InPt₈Ba₃ [R3m]
functional: r2SCAN meta-GGA
states at the Fermi level per eV per atom of its element (Ba 5d): 0.10
states at the Fermi level per eV per atom of its element (Pt 5d): 0.31
states at the Fermi level per eV per atom of its element (In 5s): 0.009
states at the Fermi level per eV per atom of its element (In 5p): 0.16

ZnNa₂B₂O₅ [C2/c]
functional: r2SCAN meta-GGA
energy above hull: 16 meV/atom
cohesive energy: 5.28 eV/atom
density: 2.91 g/cm³